Simulation summary

Task: estimate the r²SCAN result for Y5In3 (space group P63/mcm).
Answer: density 5.56 g/cm3

Task: estimate the r²SCAN result for AlCoFe (space group P3m1, no. 156).
Answer: density 6.75 g/cm3